DFT results

We ran r²SCAN+rVV10 on the reaction [C11H19O2]* + MoO2Cl2 → Cl* + [C11H19O2]MoO2Cl* at a full inhibitor layer of 2,2,6,6-tetramethyl-3,5-heptanedione (enol) (bound by Hthd + OH* → C11H19O2* + H2O; 1.8 per nm²), less one molecule per cell, on amorphous Al₂O₃ surface with an OH density of 7.2 nm⁻² (A = 1.11 nm² per cell) (remark: one patch of a glass that a learned potential made; the slab has a lower form) and found that its Bader partial charge on the reacting Al atom in the transition-state structure is 2.59 e, its Bader partial charge on the reacting O atom in the transition-state structure is -1.26 e, its Bader partial charge on the reacting Mo atom in the transition-state structure is 2.47 e and its Bader partial charge on the reacting Cl atom in the transition-state structure is -0.47 e.